DFT-r2SCAN predicts that SrMg2TeO6 (R-3) (at 7.5 GPa) has a unit-cell parameter a of 5.469 Å, a lattice constant c of 13.97 Å, a crystal density of 4.953 g/cc, a mean nearest-neighbor separation of 1.974 Å, a shortest Sr–neighbor distance in the first coordination shell of 2.427 Å and a maximum first-shell bond length around strontium of 2.427 Å.
DFT-HSE06 predicts that K2NbO3F (I4mm) has a unit-cell parameter a of 3.947 Å, a lattice constant c of 13.83 Å, a crystal density of 3.671 g/cc and a mean nearest-neighbor separation of 2.181 Å.